formula & symmetry & system & theory & result \\
\hline
gamma-ZrH & P42/mmc & (101) surface, 5.4 Å film & LDA & surface energy 1.8 J/m2 \\
Ba5CaMg4 & P4/mmm & - & r²SCAN+SOC & density of states within about 0.4 eV of the Fermi level 1.025 states/eV per atom \\